Computed values

- NaY2AgSe4 (space group P2/m), neutral Se monovacancy (next to 1 Ag, 2 Na and 3 Y), 32 atoms per supercell: HSE06 hybrid DFT calculated widest band gap in the vicinity of the Fermi level 2.427 eV, calculated ε(lowest unoccupied) − ε(highest occupied) 2.427 eV
- USiS (space group P4/nmm): r2SCAN+SOC total magnetic moment per atom 0.57 μB/atom
- MoPd9Ag2 (space group P4/mmm), substitutional Cd on the Ag site, substitution level 1/4: DFT (PBEsol) electronic DOS in a window of about ±0.4 eV centered on the Fermi energy 0.969 states/eV per atom
- Al4N3P (space group P3m1): PET-MAD-S 1.6 (machine-learned potential) arithmetic mean of the Voigt and Reuss shear moduli 80.06 GPa, Young's modulus E in the Hill approximation 204.5 GPa, c11 244.9 GPa, c12 93.85 GPa, c13 99.18 GPa, c33 313.5 GPa